We ran r2SCAN+rVV10 on C6H5IN2O2 in P-1 and found that its B/G is 2.03, its longitudinal speed of sound is 3.34 km s⁻¹, its S-wave velocity VS is 1.82 km s⁻¹, its mean sound speed is 2.03 km s⁻¹, its Debye temperature TD is 268 K and its κ_min is 0.76 W/m·K.
When tetragonal HfCo2Ir in P4/mmm, #123 is calculated with r2SCAN meta-GGA (remark: With all its spins parallel, the crystal lies 12 meV per spin above this order in r2SCAN, which is far less than in the model. So its spins don't follow the model, and none of these values can be relied on), the average spin moment per Co atom including induced moments is 1.28 μB.
We ran r2SCAN meta-GGA on orthorhombic AgPdF5 in Immm, #71 and found that its ωp is 2.89 eV, its rms electron group velocity at EF is 4.37 ×10⁵ m/s, its product of resistivity and mean free path is 29.6 ×10⁻¹⁶ Ω m², its lowest Drude plasma frequency is 1.07 eV, its Drude plasma energy (maximum over directions) is 3.54 eV and its product of resistivity and electron mean free path along the most favourable axis is 20.6 ×10⁻¹⁶ Ω m².
When tetragonal CaY2GaO in P4/mmm, #123 is calculated with r2SCAN meta-GGA, the ρ × λ (worst axis) is 37.1 ×10⁻¹⁶ Ω m².
We ran r2SCAN meta-GGA on orthorhombic TlMnHfS3 in Cmcm, #63 and found that its Vzz at the Tl nucleus is -5.28 ×10²¹ V/m², its EFG asymmetry parameter η at the Tl site is 0.11, its Vzz at the Mn nucleus is -5.14 ×10²¹ V/m², its EFG asymmetry parameter η at the Mn site is 0.12, its absolute value of eQV_zz/h at the manganese nucleus is 41.0 MHz and its highest pure quadrupole resonance frequency of manganese is 12.3 MHz.
We ran r2SCAN meta-GGA on orthorhombic Ni6ZnP3 in Cmc21, #36 and found that its 3d-projected electron count per Ni site in the occupied bands is 8.9, its Ni 3d-band center vs. EF (occupied states) is -2.48 eV, its 3d-projected electron count per Zn site in the occupied bands is 10, its Zn 3d-band center vs. EF (occupied states) is -7.49 eV, its 3p-projected electron count per P site in the occupied bands is 3.9 and its P 3p-band center vs. EF (occupied states) is -5.61 eV.
When PrAu2In in Fm-3m is calculated with r2SCAN meta-GGA, the color coordinate L* is 85, the a* (CIELAB colour) is 0.00, the colour coordinate b* is 23 and the CIELAB chroma C* is 23.
When tetragonal La2ZnAs4 in I-4m2, #119 is calculated with r2SCAN meta-GGA, the reflectance trough wavelength is 520 nm and the reflectivity at the dip wavelength is 34 %.